DFT results

SCAN+rVV10 gives NiCu3In2 (P-3m1, trigonal) an energy of formation of 0.00 eV per atom.
r2SCAN meta-GGA gives Sn3Sb2 (P-3m1, trigonal) an energy of formation of 0.18 eV per atom.
DFT (PBEsol) predicts that BeCd3Te4 (P-43m, cubic) has an energy of formation of -0.35 eV per atom.
r2SCAN meta-GGA predicts that YNi2Ga (R-3m) has a calculated band gap of 0.00 eV.
HSE06 hybrid DFT gives CaMgYWO6 (Cm, monoclinic) a volume of 12.4 Å³ per atom.
HSE06 hybrid DFT gives SrAgLaIn (P4mm) a volume of 31.0 Å³ per atom.
HSE06 hybrid DFT predicts that Sm2ZnAl (P4/mmm, tetragonal) (lattice fixed to that of Sm2ZnIn) (remark: doubtful: a control may not isolate what it is meant to, or may not be quite as described; without LO-TO splitting) has a top optical phonon of 168 cm⁻¹.
DFT (PBEsol) gives MoCu2Al (P2/m, monoclinic) a bulk modulus of 169 GPa.
SCAN0 gives MgZn2SeTe2 (P3m1, trigonal) a calculated smallest direct gap of 2.336 eV.
DFT (PBEsol) predicts that HfNbCGa (P63mc, hexagonal) has a lowest optical phonon at the zone centre (negative if imaginary) of 64.66 cm⁻¹, a resistivity from phonons at 300 K (in the basal plane) of 22.71 μΩ cm, a resistivity from phonons at 300 K (along c) of 19.47 μΩ cm, an electron-phonon coupling constant λ of 0.243 and an electrons' mean free path at 300 K of 10.91 nm.
DFT-LDA predicts that NaAlSnTe3Se (P1, triclinic) has an energy of formation of -0.47 eV per atom.
PBEsol+D3 gives HgCd2SSe2 (P3m1, trigonal) a shear modulus (Hill average) of 12.42 GPa, a Young's modulus (Hill average) of 34.81 GPa, an elastic constant C11 of 80.60 GPa, an elastic constant C12 of 50.33 GPa, an elastic constant C13 of 46.35 GPa and an elastic constant C33 of 85.15 GPa.
r2SCAN meta-GGA gives In3Ga2N5 (I-4m2, tetragonal) a hole mass (harmonic mean over directions) of 0.145 m_e.
DFT (PBEsol) gives Na2CdHfSe2Te2 (Fmm2, orthorhombic) a volume of 33.7 Å³ per atom.
r2SCAN+rVV10 predicts that TaIrRhZn (I-4m2, tetragonal) has an energy of formation of -0.65 eV per atom.
DFT-LDA predicts that CuPSe (Pnma, orthorhombic) has a density of states within about 0.4 eV of the Fermi level of 0.221 states/eV per atom.